DFT results

Within GGA-PBEsol, the band of the Si-Ge stretch of GeH3 bonded to Si (mixed with the motion of the slab's own bonds; 2 modes per cell) at the reacting site after the step Ge2H6(g) → GeH3* + GeH3* (at the two atoms of one dimer (bare Si and bare Si)) on otherwise H-covered Si(001)-2×1 (2.4 nm² cell) (remark: not checked against measurements; the product may have lower forms; less sure, as it couples to atoms that were held; rough, from few k-points) is found to have an infrared intensity (per cell, summed over both in-plane directions) of 4.7 km/mol.

Within r²SCAN+rVV10, the band of the antisymmetric deformation of CH3 bonded to N (mixed with the antisymmetric deformation of CH3 bonded to C; 5 modes per cell) at the reacting site before the step O-H* + O-Hf(NEtMe)3* → (O)2Hf(NEtMe)2* + HNEtMe (earlier: Hf(NEtMe)4 binds at O-H and loses NEtMe as HNEtMe) on amorphous SiO2 with a surface OH density of 4.1 nm⁻² (cell covering 1.5 square nanometres) (remark: not checked against measurements; one small patch, and a learned potential made the glass) is found to have an infrared intensity (per cell, field normal to the surface) of 7.3 km/mol.

The band of the symmetric Si-N stretch of NH bonded to two Si (mixed with the rock of CH3 bonded to Si; symmetric Si-C stretch of CH3 bonded to Si; one mode per cell) at the reacting site after the step N-H* + SiMe2(NMe2)2 → N-SiMe2(NMe2)* + HNMe2 on β-Si3N4(0001) with 6.0 NH2 and 6.0 NH per nm² (1.5 nm² cell) was studied in GGA-PBEsol (remark: not checked against measurements; the product may have lower forms; less sure, as it couples to atoms that were held), where its infrared intensity (per cell, field normal to the surface) equals 1.1 km/mol.